Task: estimate the r²SCAN+rVV10 result for LaRh₂ (100) grown on AlGa₃N₄ (010) [wurtzite (11-20)].
Answer: minimum atom–atom distance between film and substrate 2.14 Å and interfacial dipole shift -0.635 eV

Q: What does r²SCAN+rVV10 give for P63/mmc Ti2InN(0001) on R-3m Bi2Se3(0001), fit 2?
A: The minimum atom–atom distance between film and substrate is 2.48 Å and the interfacial dipole shift is 0.0882 eV.

Q: What does r²SCAN+rVV10 give for I4/mmm WSi2(001) on P3221 SiO2(01-11)?
A: The minimum atom–atom distance between film and substrate is 1.66 Å.

Task: estimate the r²SCAN+rVV10 result for Ru₇B₃ (0001) grown on ThSe₂ (001).
Answer: minimum atom–atom distance between film and substrate 2.44 Å and interfacial dipole shift 0.613 eV

Task: estimate the r²SCAN+rVV10 result for Fm-3m Ca(100) on I4/mmm Sr3Ti2O7(001).
Answer: minimum atom–atom distance between film and substrate 2.21 Å and interfacial dipole shift 1.46 eV

Task: estimate the r²SCAN+rVV10 result for tetragonal YSi₂ (101) grown on BaMg₂P₂ (0001), fit 3.
Answer: minimum atom–atom distance between film and substrate 2.70 Å and interfacial dipole shift -0.192 eV

Q: What does r²SCAN+rVV10 give for I41md NbP(101) on R-3m Ba3As2O8(0001)?
A: The minimum atom–atom distance between film and substrate is 3.37 Å and the interfacial dipole shift is 0.951 eV.

Task: estimate the r²SCAN+rVV10 result for Zr (101̄0) grown on HfO₂ (010) (Pbca), fit 2.
Answer: minimum atom–atom distance between film and substrate 2.19 Å and interfacial dipole shift 0.416 eV

Q: What does r²SCAN+rVV10 give for Ta (110) grown on Bi₂MoO₆ (100)?
A: The minimum atom–atom distance between film and substrate is 2.04 Å and the interfacial dipole shift is 0.286 eV.

Q: What does r²SCAN+rVV10 give for Nb (110) grown on Na₂O (111)?
A: The minimum atom–atom distance between film and substrate is 3.20 Å and the interfacial dipole shift is 1.88 eV.

Task: estimate the r²SCAN+rVV10 result for P63/mmc Be(0001) on F-43m GaAs(110).
Answer: minimum atom–atom distance between film and substrate 2.37 Å and interfacial dipole shift 1.21 eV

Q: What does r²SCAN+rVV10 give for I4/mmm Na4OI2(001) on Fd-3m Si(111)?
A: The minimum atom–atom distance between film and substrate is 2.76 Å.

Q: What does r²SCAN+rVV10 give for CuAl₂ (101) grown on monoclinic ZrO₂ (111)?
A: The minimum atom–atom distance between film and substrate is 1.76 Å and the interfacial dipole shift is 1.32 eV.

Task: estimate the r²SCAN+rVV10 result for Al (110) grown on Te₃SeO₈ (001).
Answer: minimum atom–atom distance between film and substrate 1.78 Å and interfacial dipole shift 0.687 eV

Task: estimate the r²SCAN+rVV10 result for ZrS (001) grown on Ca₂Si (100).
Answer: minimum atom–atom distance between film and substrate 2.70 Å and interfacial dipole shift 0.855 eV

Q: What does r²SCAN+rVV10 give for Pd₂Ge (101̄0) grown on BP (110)?
A: The minimum atom–atom distance between film and substrate is 2.10 Å and the interfacial dipole shift is -0.677 eV.